## Al4GaAg3La2 (P-4m2)
r²SCAN results
shear modulus: 40.9 GPa
Young's modulus (Y): 105 GPa
transverse contraction ratio: 0.29
crystal density: 6.13 g cm⁻³
bulk modulus B: 82.2 GPa
elastic anisotropy (universal index): 0.40

## AuPdMn2 (Pmmm)
r²SCAN results
average QTAIM charge of Mn: 0.89 e
average QTAIM charge of Pd: -0.86 e
average QTAIM charge of Au: -0.91 e